DFT results

gas-phase dissociative electron attachment e⁻ + GaCl3(NCMe) → GaCl2(NCMe) + Cl⁻, NCMe: acetonitrile; r2SCAN-D4//ωB97X-D3(BJ) (remark: not checked against measurements); thermochemical threshold E$_{th}$(0 K) 0.80 eV
one Al atom on free-standing pristine monolayer 1H-MoS2, at 6% biaxial tension, where it lands; r2SCAN+rVV10; Bader charge of Al 1.02 e; nearest-neighbour Al–S distance 2.59 Å; nearest-neighbour Al–Mo distance 3.19 Å